DFT results

At the r²SCAN+rVV10 level, trigonal Ga1 In2 S1 Se2 in P3m1, no. 156 shows a calculated largest energy gap near the Fermi level of 0.942 eV and a calculated HOMO-LUMO gap of 0.942 eV. At the DFT (r2SCAN) level, In3GaAl4N8 in P-4 shows a calculated largest energy gap near the Fermi level of 2.138 eV and a calculated HOMO-LUMO gap of 2.138 eV. According to HISS+SOC, monoclinic B1 S2 in P21/c, no. 14 has a calculated largest energy gap near the Fermi level of 3.697 eV and a calculated HOMO-LUMO gap of 3.697 eV. At the r²SCAN+D3(BJ)-ATM level, a neutral vacancy on the Ca sublattice (V_Ca) in rhombohedral Ca1 In2 O6 Ti1 in R3, no. 146 (40-atom supercell) shows a calculated largest energy gap near the Fermi level of 2.800 eV and a calculated HOMO-LUMO gap of 0.307 eV. At the hybrid DFT (HSE06) level, an Au-on-Pb substitution (Au_Pb) (site 1 of 6) in orthorhombic Pb6 S1 Se3 Te2 in Pmm2, no. 25 (on 1 of 24 sublattice sites) shows a calculated largest energy gap near the Fermi level of 0.640 eV and a calculated HOMO-LUMO gap of 0.000 eV. According to hybrid DFT (HSE06), rhombohedral In2 O6 Si1 Zn1 in R-3, no. 148 has a calculated largest energy gap near the Fermi level of 3.434 eV and a calculated HOMO-LUMO gap of 3.434 eV. According to DFT (r2SCAN), a Cd-on-Na substitution (Cd_Na) (site 1 of 2) in rhombohedral Cl6 K1 Na2 Sb1 in R3, no. 146 (on 1 of 8 sublattice sites) has a calculated largest energy gap near the Fermi level of 3.177 eV and a calculated HOMO-LUMO gap of 0.000 eV. According to hybrid DFT (HSE06), a Ge-on-Cd substitution (Ge_Cd) in tetragonal ordered Mg0.25Cd0.25Zn0.5O in I-4, no. 82 (on 1 of 5 sublattice sites) has a calculated largest energy gap near the Fermi level of 2.081 eV and a calculated HOMO-LUMO gap of 0.000 eV. According to HISS, a Be-on-Ga substitution (Be_Ga) (6-fold site) in orthorhombic Ga2 Ge1 O5 in Pnnm, no. 58 (on 1 of 8 sublattice sites) (remark: doubtful) has a calculated largest energy gap near the Fermi level of 4.323 eV. According to optB86b-vdW, a Zn-on-Al substitution (Zn_Al) (site 7 of 8) in monoclinic ordered AlP0.125As0.375Sb0.5 in Pm, no. 6 (on 1 of 16 sublattice sites) has a calculated largest energy gap near the Fermi level of 0.495 eV and a calculated HOMO-LUMO gap of 0.000 eV. According to HSE06+D3(BJ), a Bi-on-Se substitution (Bi_Se) in monoclinic Ge1 Se2 in C2/m, no. 12 (on 1 of 24 sublattice sites) (remark: doubtful: it relaxed to a cell whose proportions differ from the given one's by over 8%) has a calculated largest energy gap near the Fermi level of 1.113 eV and a calculated HOMO-LUMO gap of 0.000 eV. In experiments on undoped Ge1 Se2 (amorphous), the optical gap is 2.1 eV (298 K). At the DD-RSH-CAM level, a Sb-on-S substitution (Sb_S) (10-fold site) in monoclinic Bi2 O2 S3 Sr2 in C2/m, no. 12 (on 1 of 9 sublattice sites) shows a calculated largest energy gap near the Fermi level of 1.192 eV, a calculated HOMO-LUMO gap of 0.428 eV, a total magnetization of the cell of 1 Bohr magnetons and a largest on-site spin moment of 0.492 Bohr magnetons.